Formula; Symmetry; Case; Theory; Remark; Result
Ti2GaSbO8; Immm; -; r2SCANh; -; "calculated E_g^dir 3.01 eV; calculated band gap with SOC 3.01 eV; density 5.47 g/cm³; E_compound − E_competing phases -1 meV per atom"
Pd3Te2; R32; -; r2SCAN, harmonic; -; "softest optical mode frequency at the Γ point (r2SCAN, negative for an unstable mode) 107 cm⁻¹; highest Γ-point phonon frequency without LO-TO splitting (r2SCAN) 194 cm⁻¹; lowest r2SCAN vibrational frequency among modes that double the unit cell (negative for an imaginary mode) 51 cm⁻¹; r²SCAN minimum phonon frequency (negative if imaginary, otherwise set to 0) 0 cm⁻¹; maximum phonon frequency (r2SCAN) 198 cm⁻¹; average phonon frequency (r2SCAN) 128 cm⁻¹"
ordered Ba0.5Sr0.5Be2P2; Cmmm; -; HSE; -; calculated bandgap energy 1.1 eV
sodium cerate (Na2CeO3); C2/c; (13-3)-oriented surface; r²SCAN; -; ionisation energy 4.5 eV
MnCo3F12; C2/c; -; HSE; -; V/N 13 A^3/atom
AlBe4C2N; P63mc; -; r2SCAN+rVV10; -; total magnetic moment per atom 0.0 Bohr magnetons per atom
Y2Sr2CP2; Cm; -; r²SCAN; the magnetic order is undecided; total magnetic moment per atom 0.0 Bohr magnetons per atom
Mo4Al6La10Sr2Ba3O35; Immm; -; HSE; -; calculated bandgap energy 1.1 eV
In2RuO6; R-3m; -; r²SCAN; -; calculated E_g^dir 0.63 eV
AlGaHo; Cmcm; no spin; r²SCAN; -; "density 7.18 g/cm³; total DOS at the Fermi energy 0.418 per eV per atom"
CuMoCa2; P4/nmm; -; r²SCAN; the magnetic order is undecided; total magnetic moment per atom 0.1 Bohr magnetons per atom
Al2O(P2O7); Imm2; -; DD-r2SCANH; -; minimum direct energy gap less the fundamental gap with the dielectric-dependent hybrid DD-r²SCANH 0.09 eV
W11O4N16; Cm; -; HSE; -; ΔH_f -0.6 eV per atom
GaHF4; P21/c; -; r2SCAN+rVV10; -; V/N 10 A^3/atom
TlPr2MnTe5; P2/c; -; r²SCAN; -; V/N 33 A^3/atom
Mn3Ti3Ge2Si; P-62m; -; r²SCAN; -; "density 5.99 g/cm³; E_compound − E_competing phases -16 meV per atom; atomisation energy per atom 4.64 eV per atom; total DOS at the Fermi energy 0.42 per eV per atom"
MoDy2O5; C2/m; -; r²SCAN; 4f moments left out; "largest site-resolved magnetic moment 0.48 μ_B; μ_0M_s 0.00 T"
VLaF7; P-1; -; r2SCAN+U+rVV10; -; calculated E_g^dir 1.58 eV
VZrGe; P-62m; -; r²SCAN; -; "largest site-resolved magnetic moment 1.74 μ_B; μ_0M_s 0.00 T; magnitude of the spin polarization at the Fermi level 0.00 %; energy of the lowest non-ferromagnetic order relative to the ferromagnetic state -66 meV per magnetic atom"
TaTiO3F3; R3; -; the RPA on formation and cohesion (on r2SCAN's orbitals); -; RPA atomization energy per atom 6.01 eV per atom
Mn4VB3; I4/mcm; double counting: fixed, bands: r2scan, kelvin: 600; r2SCAN+DMFT at 600 K with a fixed double counting, paramagnetic; -; "E_g (DMFT, paramagnetic) 0.0 eV; maximum persistent local magnetic moment along one axis in the paramagnetic state (DMFT) 0.73 μ_B; largest instantaneous local magnetic moment along one axis from DMFT 2.04 μ_B"
SiN2O7; P-1; -; r2SCAN+rVV10; -; V/N 13 A^3/atom
Ga5NiSr2Si; P63/mmc; -; r²SCAN; -; ΔH_f -0.3 eV per atom
Ni2NbZr3; Fd-3m; (111)-oriented surface, no spin; r²SCAN; -; surface energy per unit area 2.0 J/m2